Calculated properties

Cl-Si(100) surface (2×1, 1 Cl on each dimer atom), etch step (*Si)2(*SiCl)CCl → the surface without it + CCl2(g) (CCl2 leaving, with its neighbour's Cl; C in place of the reacting Si atom), A_cell = 1.18 nm² by r²SCAN+rVV10 (remark: for the first to leave a perfect terrace; other bonds change too) -> post-reaction outward dipole of the simulation cell minus that of the pre-reaction surface (any gas-phase product excluded) 0.03 e Å
reaction Ru(acac)(CO)* → Ru(CO)* + acac* on Al/Ru-terminated RuAl(110), acac: acetylacetonate by harmonic transition-state theory on rev-vdW-DF2 (remark: this method missed its lab check on barriers; the saddle has no imaginary mode on a rigid slab) -> 200 °C forward rate constant, log10(k/s⁻¹) 5.3, 300 °C forward rate constant, log10(k/s⁻¹) 6.7, 400 °C forward rate constant, log10(k/s⁻¹) 7.7, log10 of the reverse rate constant in s⁻¹ at 300 °C, per site at unit coverages 10.3
amorphous SiO2 with one OH group to six Si (modelled as Si36O75H6), reaction Si-OH + HBr → Si-Br + H2O of one molecule with one Si-OH bond, at one 1.61 Å bond picked as typical, with the attacked Si bonded to 4 O, and the leaving O to 1 H and 1 Si at an angle of 121° to the bond by r²SCAN+rVV10 (remark: the glass is a bond-switching model; includes a lasting rearrangement of the glass) -> ΔE_ZPE (free gas + empty glass → pre-reactive complex) 0.03 eV, ZPE correction to the reaction energy (relative to the free gas and the empty glass, by-product removed to the gas phase) 0.04 eV
amorphous oxide of Ga and Zn in the atomic ratio 1:2, Zn atom (bonded to 4 O; 3.60 Å from the defect) at interstitial H (charge +1; as a hydroxyl; nearest metals Zn at 2.5 Å, Ga at 2.5 Å, Zn at 2.6 Å, Zn at 2.9 Å and Zn at 3.1 Å) by LAK on r²SCAN geometries (remark: such values missed their lab check; a learned potential made the glass) -> ⁶⁷Zn NMR quadrupolar coupling parameter C_Q 17.9 MHz
cubic Y2O3, calcium replacing yttrium adjacent to the oxygen vacancy, charge 0, spin 1/2, on the Y site with 6 O at a mean 2.28 Å, about C1 symmetry, nucleus: Y with 5 O at 2.22 to 2.30 Å, with the most spin by r²SCAN on HSE06 geometries (remark: the isotropic part lacks core polarization) -> ⁸⁹Y Fermi contact coupling a_iso -73.6 MHz, anisotropic ⁸⁹Y hyperfine parameter b (A∥ = a + 2b) -7.34 MHz
amorphous InGaZnO4, O atom (bonded to 1 In, 1 Ga and 2 Zn; 2.74 Å from the defect) at interstitial H (charge -1; as H on metal; nearest metals Ga at 1.7 Å, Zn at 1.7 Å, Zn at 2.7 Å, Ga at 3.3 Å and Ga at 3.3 Å) by r²SCAN (remark: such values missed their lab check; a learned potential made the glass; usually not the lowest form at this charge; includes a lasting rearrangement of the glass) -> ¹⁷O NMR quadrupolar coupling parameter C_Q 1.23 MHz, EFG tensor asymmetry 0.85
amorphous oxide of In and Zn in the atomic ratio 2:1, In atom (neighbours O at 2.16, 2.23, 2.23, 2.27 and 2.31 Å; H at 1.86 Å; nearest metal Zn at 3.19 Å; 1.86 Å from the defect) at an O vacancy holding two H (charge +2; as one H on metal and a hydroxyl; the missing O was bonded to 2 In and 2 Zn; nearest metals Zn at 2.2 Å, In at 2.2 Å, Zn at 2.3 Å, In at 2.6 Å and In at 2.9 Å) by r²SCAN ΔSCF (remark: not checked against measurements; a learned potential made the glass; includes a lasting rearrangement of the glass; without the cell's charged background, about 0.2 eV higher per unit of positive charge) -> EB(In 3d) − ⟨EB(In 3d, defect-free film)⟩ -0.15 eV
InAlP2 (P-4m2, no. 115), rhenium replacing indium by HSE06 -> zero-phonon line for electron capture in charge state +1 1.49 eV, relaxation energy for electron capture in charge state +1 0.11 eV, photoluminescence peak energy for radiative recombination of a conduction-band electron with the defect in charge state +1 1.38 eV, PL band width W(300 K) for electron capture by the +1 state 0.17 eV
saturated AlN(10-10) with one Al–NH2 bond per topmost Al and one N–H bond per topmost N, band of the bend of NH bonded to three Al (the lower in wavenumber of 2 such; one mode per cell) at the reacting site before the step N-H* + MoO2Cl2 → N-MoO2Cl* + HCl, 0.9 nm² per periodic cell by GGA-PBEsol (remark: not checked against measurements) -> out-of-plane IR intensity per cell 0.4 km/mol
amorphous multicomponent oxide with In, Ga and Zn cations in a mole ratio of 1:3:2, Ga atom (neighbours O at 1.82, 1.82, 1.83 and 1.84 Å; nearest metal Ga at 2.81 Å; 2.44 Å from the defect) at interstitial H (charge +1; as a hydroxyl; nearest metals Ga at 2.4 Å, Zn at 2.6 Å, Ga at 2.7 Å, Ga at 2.9 Å and Zn at 3.0 Å) by r²SCAN (remark: not checked against measurements; a learned potential made the glass; without the cell's charged background, about 0.2 eV higher per unit of positive charge; with the core hole its sign may differ) -> initial-state gallium 1s core-electron binding energy minus its mean value in the film without defects 0.33 eV, initial-state gallium 1s core-electron binding energy minus that of the same atom without the defect 0.35 eV
Si-rich a-SiN:H with 13 at.% H (Si52N56H16 model), reaction Si-H + HCl → Si-Cl + H2 of one molecule with one Si-H bond, one site selected for low TS energy, d(Si–H) = 1.48 Å, attacked Si with 1 H and 3 N neighbors, leaving H with 1 Si by r²SCAN on r²SCAN+rVV10 geometries (remark: not checked against measurements; the glass is a bond-switching model) -> pre-reaction complex (PRC) formation energy from the free gas molecule and the empty glass host -0.08 eV
gas-phase ion-pair formation e⁻ + LaEt2(OH) → LaEt(OH)⁺ (rearranged) + C2H5⁻ + e⁻ by PBE0-D3(BJ)//ωB97X-D3(BJ) (remark: not checked against measurements) -> Eth (thermochemical, 0 K) 7.61 eV
a single Pd adatom at an A step (with a square microfacet) of Ag(111) by transition-state theory on r²SCAN+rVV10 (remark: this method missed its lab check on barriers; only a scale, as the barrier is under 3 kT) -> intralayer hop rate per path on the terrace, 25 °C 1.4e+11 s⁻¹, intralayer hop rate per path on the terrace, 100 °C 2.4e+11 s⁻¹, intralayer hop rate per path on the terrace, 250 °C 4.3e+11 s⁻¹, intralayer hop rate per path on the terrace, 400 °C 6.1e+11 s⁻¹
TiSi2 (Cmcm, no. 63), vacancy-mediated migration of yttrium, substituting for Ti, with an Ti vacancy partner, cell setting a < c < b, rich conditions bounded by the elemental phases or by spontaneous vacancy formation, other compounds neglected by RPBE on r²SCAN geometries (remark: the same calculation in r2SCAN missed its lab check; an upper bound; diffusion in real samples may be far faster) -> Ti-rich activation energy for diffusion via equilibrium vacancies 7.55 eV, Si-rich activation energy for diffusion via equilibrium vacancies 6.17 eV
amorphous oxide of In and Zn in the atomic ratio 5:1, O atom (bonded to 3 In and 1 Zn at 2.11 to 2.20 Å), pristine, quenched model 4 by LAK on r²SCAN geometries (remark: such values missed their lab check; a learned potential made the glass) -> ¹⁷O NMR quadrupolar coupling parameter C_Q 2.01 MHz
aminated (001) surface of monoclinic HfO2 with 3.8 bridging NH2 and 3.8 bridging OH groups per nm², F atom (in C4F5; bonded to C; F-C 1.36 Å) of reacted hexafluorobutadiene (split into C4F5 (on O) and F (on Hf)), coverage 0.95 × 10¹⁴ cm⁻² by HSE06 ΔSCF on r²SCAN+rVV10 geometries (remark: its lab check passed, but had no case like this; the surface is metastable, as it has a lower form; other products may be lower; less sure, as electrons probably drifted into a level that the hole pulls down) -> F 1s binding energy (referenced to the vacuum level of the adsorbate-free surface, calibrated to one measured line) 691.73 eV